Computed values

crystal & space group & system & method & thermopower at 600 K for a doping level of 1e+18 cm⁻³ [uV/K] & thermopower at 600 K for a doping level of 1e+19 cm⁻³ [uV/K] & thermopower at 600 K for a doping level of 1e+20 cm⁻³ [uV/K] & thermopower at 600 K for a doping level of 1e+21 cm⁻³ [uV/K] \\
\hline
BeCdGe$_{2}$P$_{4}$ & No. 82 & conduction electrons & HSE06 with spin–orbit coupling & -561 & -367 & -201 & -109 \\